Simulation summary

cubic Ta<sub>2</sub>Mn<sub>2</sub>O<sub>7</sub> (space group Fd-3m, No. 227) / GGA-PBE (remark: not the ground state) / magnetization M 0.91 μB/atom
tetragonal Al<sub>4</sub>Ce (space group I4/mmm, No. 139) / GGA-PBEsol / magnetization M 0.12 μB/atom
rhombohedral NbFe<sub>2</sub>BaO<sub>6</sub> (space group R3, No. 146) / LDA+U / magnetization M 0.10 μB/atom
FeCo2Pt2 (space group I4/mmm), on the lattice of FeCo2Ni2 / RPBE / magnetization M 1.21 μB/atom
Cu3Au-type MnNi<sub>3</sub> / GGA-PBE / magnetization M 1.20 μB/atom [observed: saturation moment per atom 1.1 μB (Cu3Au type, 0 K, ordered state)]
rhombohedral MnSbS<sub>3</sub> (space group R-3, No. 148), -0.8% (0001) biaxial strain / r2SCAN+rVV10 / magnetization M 0.00 μB/atom
monoclinic Ni<sub>3</sub>Pd<sub>4</sub>Co<sub>3</sub> (space group Cm, No. 8), -2.4% axial strain in the [100] direction / r²SCAN / magnetization M 0.96 μB/atom
ramsdellite manganese dioxide, -3% (001) biaxial strain / PBE+U / magnetization M 0.00 μB/atom